First-principles data

## face-centered cubic aluminum (100)/cubic holmium monotelluride (100) junction
r2SCAN+rVV10 results
interface separation energy: 1.22 J/m2
shortest interfacial contact distance: 2.93 Å
contact potential difference (CPD): 1.06 eV